Computed values

Formula, Space group, System, Theory, Remark, Surface energy per unit area [J/m²]
HfBeSi, P63/mmc, "(11-20) surface plane, 3.7 Å film", LDA, doubtful: it includes the strain energy of another functional's geometry, 2.49
ZnCu2RuY4, R-3m, "(11-20) surface plane, 7.3 Å film", HSE06, doubtful: it includes the strain energy of another functional's geometry, 1.18
SrMgLaIn, P4mm, "(110) surface, 5.6 Å film", r²SCAN+SOC, doubtful: it includes the strain energy of another functional's geometry, 0.69
AlLa5Mg4, P4/mmm, "(110) surface plane, 10.9 Å film", BLYP, doubtful: it includes the strain energy of another functional's geometry, 0.66
NbTi2C2N, I4mm, "(100) surface plane, 9.2 Å film", r2SCAN, -, 3.28
Pd2LaMg2, I4/mmm, "(100) surface plane, 10.3 Å film", HSE06, doubtful: it includes the strain energy of another functional's geometry, 0.97
SnPd7Ge2, I4/mmm, "(100) surface plane, 4.0 Å film", rev-vdW-DF2, doubtful: it includes the strain energy of another functional's geometry, 1.39
Ti2Pd2GaBi, I-42d, "(110) surface, 8.6 Å film", optB86b-vdW, doubtful: it includes the strain energy of another functional's geometry, 1.62
Rh2YB2C, I4/mmm, "(100) surface plane, 7.5 Å film", HSE06, doubtful: it includes the strain energy of another functional's geometry, 1.98
Zn2ZrMg, Fm-3m, "(110) surface plane, 6.9 Å film", r²SCAN+D3(BJ), -, 1.61
CuPr2O4, I4/mmm, "(100) surface plane, 7.8 Å film", PBEsol, -, 1.09
LaMg8, I4/mmm, "(110) surface plane, 20.3 Å film", LDA, doubtful: it includes the strain energy of another functional's geometry, 0.81
AlCuPd2, I4/mmm, "(100) surface plane, 6.0 Å film", HSE06, doubtful: it includes the strain energy of another functional's geometry, 1.52
PtCaBa, P4/nmm, "(100) surface plane, 11.8 Å film", r2SCAN, -, 0.45
CdCu2SiS3Se, Cm, "(010) surface plane, 7.7 Å film", r²SCAN+D3(BJ)-ATM, -, 0.72
SnPd2Ti2, R-3m, "(0001) surface plane, 14.2 Å film", HSE06, doubtful: it includes the strain energy of another functional's geometry, 1.94